Calculated properties

Formula  Space group  System  Functional  Result  experimental value
ZrTaC2  P4/mmm, tetragonal  -  PBE  electronic density of states near the Fermi level (within about 0.2 eV) 0.288 states/eV per atom; Fermi velocity averaged over the Fermi surface 7.382 10⁵ m/s; polycrystalline shear modulus in the Voigt-Reuss-Hill approximation 200.3 GPa; aggregate Young's modulus Y (VRH) 482.6 GPa; C11 517.6 GPa; C12 176.5 GPa  -
CuO  P42/mmc  -  optB88-vdW  electronic density of states near the Fermi level (within about 0.2 eV) 0.548 states/eV per atom; Fermi velocity averaged over the Fermi surface 2.975 10⁵ m/s  -
Ag2CuIn  Pmn2_1, orthorhombic  -  r²SCAN  electronic density of states near the Fermi level (within about 0.2 eV) 0.306 states/eV per atom  -
TiN  Fm-3m, cubic  with the lattice vectors of HfN  PBE  electronic density of states near the Fermi level (within about 0.2 eV) 0.574 states/eV per atom; Fermi velocity averaged over the Fermi surface 5.562 10⁵ m/s; polycrystalline shear modulus in the Voigt-Reuss-Hill approximation 91.93 GPa; aggregate Young's modulus Y (VRH) 212.6 GPa; C11 178.4 GPa; C12 65.30 GPa  unstrained TiN (NaCl type, Fm-3m): Young's modulus = 390 GPa; unstrained TiN (cubic, Fm-3m): shear modulus = 192 GPa